First-principles data

Sc2RuIn in P4/mmm, at 3 GPa by HSE06 -> DOS near E_F (about ±0.2 eV) 0.225 states/eV per atom, Fermi-surface average of v_F 7.654 10⁵ m/s
Al₄PAs₂Sb in P4̄2m, no. 111, in the unit cell of Ga₄PAs₂Sb by SCAN -> calculated lowest direct bandgap 0.913 eV